Simulation summary

Crystal; Case; Theory; Wall width 2ξ of a tanh profile [Å]
(10-10)-oriented 180° wall in LiTaO3 (R3c); X wall, +3% biaxial strain perpendicular to the polar axis; DFT (PBEsol); 2.6